Calculated properties

Zn2CoMn9N12 (P3m1) / DFT (r2SCAN) / magnetic moment 0.32 Bohr magnetons per atom
GaDyTe (P3̄m1, trigonal) / r²SCAN+rVV10 (remark: 4f moments left out) / magnetic moment 0.00 Bohr magnetons per atom
TiHf₂B₆ (P6/mmm, hexagonal) / DFT (r2SCAN) / magnetic moment 0.00 Bohr magnetons per atom
rhombohedral BiFeO3 (R3c) / r²SCAN+U+rVV10 / magnetic moment 0.00 Bohr magnetons per atom [measured: BiFeO3 (perovskite): saturation moment per atom 0.01 μB (in a saturating field, 5 K, weak ferromagnetism of canted antiferromagnet, epitaxial film, SQUID magnetometry)]
BNTe₃ (P321, trigonal) / r²SCAN+rVV10 / magnetic moment 0.00 Bohr magnetons per atom
Zn₂MgAs₂ (P4₂/nmc, tetragonal) / DFT (r2SCAN) / magnetic moment 0.00 Bohr magnetons per atom
Al₂Co₄MnSc (R3̄m, rhombohedral) / DFT (r2SCAN) (remark: the magnetic order is undecided) / magnetic moment 0.52 Bohr magnetons per atom
CaSrTe₂ (R3̄m, rhombohedral) / DFT (r2SCAN) / magnetic moment 0.00 Bohr magnetons per atom
Ta₃S₂ (Aem2, orthorhombic) / DFT (r2SCAN) / magnetic moment 0.00 Bohr magnetons per atom
AgNiCoPdO4 (P2/m) / DFT (r2SCAN) / magnetic moment 0.00 Bohr magnetons per atom
Ti₂AlAsO₈ (C222, orthorhombic) / hybrid DFT (HSE06) / magnetic moment 0.00 Bohr magnetons per atom
Zr₄Hf₂KAs₃Te₆ (Cm, monoclinic) / DFT (r2SCAN) / magnetic moment 0.00 Bohr magnetons per atom
Ti₄La₃Si₂N₁₁ (P4bm, tetragonal) / revTPSS / magnetic moment 0.00 Bohr magnetons per atom
Pt₂CaO₄ (P4₂/mmc, tetragonal) / DFT-PBEsol / magnetic moment 0.00 Bohr magnetons per atom
WB₂ (R3̄m, rhombohedral) / optB86b-vdW / magnetic moment 0.00 Bohr magnetons per atom
Si₂Se₃ (C2, monoclinic) / DFT (r2SCAN) / magnetic moment 0.00 Bohr magnetons per atom
CoK₂O₃ (Cmcm, orthorhombic) / r²SCAN+U / magnetic moment 0.00 Bohr magnetons per atom
BeBCN3 (P63/m) / DFT (r2SCAN) / magnetic moment 0.00 Bohr magnetons per atom
PtPd₂Zr (P4/mmm, tetragonal) / DFT (r2SCAN) / magnetic moment 0.00 Bohr magnetons per atom
La2MoO6 (I41/acd) / hybrid DFT (HSE06) / magnetic moment 0.00 Bohr magnetons per atom
AlLaBa₃SiO₈ (Pc, monoclinic) / DFT (r2SCAN) / magnetic moment 0.00 Bohr magnetons per atom
Zn₂Ni₂LuLi (Cmmm, orthorhombic) / DFT (r2SCAN) / magnetic moment 0.00 Bohr magnetons per atom
InAgSeS (I2₁2₁2₁, orthorhombic) / hybrid DFT (HSE06) / magnetic moment 0.00 Bohr magnetons per atom
FeCs₂O₄ (Pnma, orthorhombic) / r²SCANh (remark: the magnetic order is undecided) / magnetic moment 0.00 Bohr magnetons per atom